Calculations on antipolar orthorhombic (Pbca) HfO2 with Ba on 3.12% of the cation sites and compensating vacancies on 1.56% of the O sites (clamped to the polar phase's (001) plane at -1% biaxial strain, in its own lowest orientation, one quasi-random Hf31BaO63 cell) with r2SCAN+rVV10 yield a mean Bader charge of Ba of 1.53 e, a mean Bader charge of Hf of 2.72 e and a mean Bader charge of O of -1.36 e.